Simulation summary

missing O atom near the interface of amorphous ZrO$_{2}$ with amorphous Al$_{2}$O$_{3}$, 3.1 Å into the amorphous Al2O3 from interface 2, at a site bonded to 3 Al / r2SCAN (remark: one site in one model; the defect moves or rebonds away from this site; not converged with the cell's size; a lower structure may be missing; the same calculation in HSE06 missed its lab check) / (+2/0) charge transition level above the a-ZrO$_{2}$ VBM 3.54 eV